Simulation summary

gas-phase reaction Sn(NHtBu)4 → Sn(NHtBu)3 + NHtBu
functional: PBE0-D3(BJ)
r(Sn-N), leaving ligand, reactant geometry: 2.032 Å
total Mayer-Wiberg bond order to the leaving ligand: 0.80
relaxed force constant (1/compliance constant) of the scissile bond: 253 N/m
Bader charge of the leaving ligand in the reactant: -0.54 e
ΔE_elec for dissociation into unrelaxed fragments: 300 kJ mol⁻¹